First-principles data

Cd-Pd-Al compound CdPdAl2 (Fm-3m, no. 225) by PBEsol -> volume 16.1 Å³/atom